the orthorhombic LaO<sub>3</sub> (001) surface in No. 63 (4.2 Å slab) was studied in r²SCAN, where its surface energy equals 0.6 J/m2.

The (001) surface of NaReO4 in I41/a (8.7 Å film) was studied in r²SCAN, where its surface energy equals 0.2 J/m2.

the tetragonal Ga<sub>2</sub>GeBi (110) surface in No. 122 (8.5 Å slab) was studied in HSE06 (remark: doubtful: it includes the strain energy of another functional's geometry), where its surface energy equals 0.4 J/m2.

The (010) surface of wolframite-type ScNbO4 in P2/c (5.7 Å film) was studied in PBEsol (remark: doubtful: the cells may differ in a second way, such as a distortion that only some of them made, so their differences needn't come from the stated change), where its surface energy equals 0.8 J/m2.

the tetragonal Mg<sub>2</sub>RhAu (110) surface in No. 123 (11.4 Å slab) was studied in MACE-MPA-0 (machine-learned potential), where its surface energy equals 1.1 J/m2.

Within HSE06, the monoclinic Sr<sub>2</sub>Nb<sub>2</sub>O<sub>7</sub> (110) surface in No. 12 (16.9 Å slab) is found to have a surface energy of 0.5 J/m2.

Within PET-OMat-S (machine-learned potential), the tetragonal ordered In<sub>0.2</sub>Al<sub>0.8</sub>Sb (100) surface in No. 82 (14.8 Å slab) is found to have a surface energy of 0.8 J/m2.

Within PET-OMAD-S (machine-learned potential), the (100) surface of Rh2Si in Pnma (10.7 Å film) is found to have a surface energy of 2.5 J/m2.